Computed values

Crystal & Symmetry & Case & Functional & Remark & Result \\
\hline
hexagonal AlCrTiC & P$\bar{6}$m2 & neutral aluminum-on-chromium antisite, 32-atom simulation cell & rMS-RPBEl & - & density of electronic states g(E) within roughly 0.4 eV on either side of the Fermi level 0.439 states/eV per atom; degree of spin polarisation around E$_{F}$ 5.94 %; cell spin magnetic moment 7.718 Bohr magnetons; maximum site-projected spin moment 1.566 Bohr magnetons \\
Sr2MgIr3Sb4 & P-4m2 & neutral Sb vacancy (site 1 of 3), 30-atom cell, from the pure elements & MACE-MPA-0 (machine-learned potential) & - & E$_{form}$ 2.1 eV \\
monoclinic Tl$_{2}$CaBr$_{4}$ & C2/m & - & PBEsol & - & aggregate shear-wave velocity V$_{S}$ 1.186 km s⁻¹; Θ$_{D}$ (elastic) 122.0 K \\
hexagonal GaMnTiC & P$\bar{6}$m2 & - & r2SCAN+rVV10 & - & density of electronic states g(E) within roughly 0.4 eV on either side of the Fermi level 0.601 states/eV per atom; degree of spin polarisation around E$_{F}$ 8.57 %; maximum site-projected spin moment 2.292 Bohr magnetons \\
(010) orthorhombic Ga$_{2}$Co$_{3}$Mn surface & Cmmm & film thickness 17.8 Å & PBEsol & - & mean NN distance 2.411 Å; slab thickness between the outermost nuclei 15.96 Å; shortest interatomic distance d$_{min}$ 2.352 Å \\
Ni2HfGe2 & P4/nmm & (100) surface, 7.5 Å film & r2SCAN-L & doubtful: it includes the strain energy of another functional's geometry & surface energy γ 1.5 J m⁻² \\
Ga$_{6}$FeY$_{2}$ & - & film, in (111) orientation,, ~15 Å thick, indexed on the ordered crystal's axes & HSE06 & - & density of electronic states g(E) within roughly 0.2 eV on either side of the Fermi level 0.210 states/eV per atom; degree of spin polarisation around E$_{F}$ 17.59 %; maximum site-projected spin moment 2.805 Bohr magnetons \\
tetragonal Fe$_{4}$Mn & I4/mmm & - & OFR2 & - & net magnetic moment μ 1.9 μ_B/atom \\
trigonal In$_{2}$La$_{3}$Ge & P$\bar{3}$m1 & - & PET-MAD-S 1.6 (machine-learned potential) & - & B$_{0}$ 55 GPa \\
monoclinic Ag$_{2}$GeTe$_{3}$ & Cc & niobium-on-germanium substitution, 1 out of 6 & LDA & doubtful & cell spin magnetic moment 0.400 Bohr magnetons; maximum site-projected spin moment 0.153 Bohr magnetons \\
tetragonal AlNi$_{2}$V & P4/mmm & neutral aluminum-on-nickel antisite, 32-atom simulation cell & HSE06 & - & density of electronic states g(E) within roughly 0.4 eV on either side of the Fermi level 0.608 states/eV per atom \\
hexagonal YFrPo$_{2}$ & P6$_{3}$/mmc & neutral polonium monovacancy, 32-atom supercell, elemental reference states & r2SCAN & - & E$_{form}$ 4.0 eV \\
Ba2SnSiS6 & C2 & - & HSE06 & - & volume per atom 28 A^3/atom \\
Pt2AuAg8 & C2/m & (001) surface, 12.2 Å film & optB88-vdW & - & theoretical energy band gap 0.0 eV \\
trigonal Cu$_{4}$Ca$_{3}$Sr & P3m1 & silver-on-copper substitution (site 2 of 4), 1 out of 16 & r2SCAN & - & unit-cell parameter a 4.192 Å; unit-cell parameter c 14.78 Å; ⟨d⟩ from the doped site to its 3 NNs 2.535 Å; lattice volume change on a per-atom basis 1.212 % \\
orthorhombic CdGePAs & I2$_{1}$2$_{1}$2$_{1}$ & - & PBEsol & - & B$_{0}$ 67 GPa \\